Task: estimate the DFT-r2SCAN result for K migration by the vacancy mechanism in W2C in P-31m (on W's site, paired with a vacancy of W) (remark: not checked against measurements; activation energies built on it missed their lab check).
Answer: migration barrier (in all three dimensions) 4.69 eV and top of the highest hop in which the guest moves (above the lowest guest-vacancy pair) 4.69 eV